Calculated properties

gallium-doped wurtzite Al0.75Sc0.25N (50% of cation sites), stress-free, Ga24Sc12Al12N48 SQS supercell, one configuration
functional: HSE06
v_L along c at constant D: 7.93 km/s